V2AlC MAX phase (P63/mmc), Cl substituting for C, 1 in 8 by LDA → density of states within about 0.4 eV of the Fermi level 0.608 states/eV per atom
hexagonal CuTi5Sb3 (No. 193) by r2SCAN+SOC → density of states within about 0.4 eV of the Fermi level 0.675 states/eV per atom